Simulation summary

Within HSE, Hf substituting for Zr in ZrNiGa (space group P-62m) (1 in 9) is found to have a density of electronic states g(E) within roughly 0.4 eV on either side of the Fermi level of 0.302 states/eV per atom.